BeCu₂SiTe₄(101) [I4̄] / DFT (r2SCAN) / γ_surf 0.4 J m-2